Calculated properties

Cs3RbHFBr2 (Pm, monoclinic) was studied in HSE06 (remark: doubtful: it includes the strain energy of another functional's geometry), where its energy of mixing from Rb4HFBr2 and Cs4HFBr2 in the P2/m structure equals 5.542 meV/atom.